DFT results

DFT-r2SCAN predicts that an O atom (bonded to 3 In and 1 Ga; 3.40 Å from the defect) at an O vacancy holding one H (charge -1; as H on metal; the missing O was bonded to 3 In and 1 Ga; nearest metals In at 1.6 Å, In at 1.8 Å, In at 2.2 Å, Zn at 3.5 Å and Ga at 3.6 Å) in amorphous form of InGaZnO4 (remark: not checked against measurements; a learned potential made the glass; metals trap two of the electrons, and in HSE06 such forms are almost never as stable as charge +1; without the cell's charged background, about 0.2 eV higher per unit of positive charge; with the core hole its sign may differ) has an initial-state O 1s binding-energy shift (relative to its element's mean in the defect-free film) of 0.30 eV and an initial-state O 1s binding-energy shift (relative to the same atom without the defect) of 0.05 eV.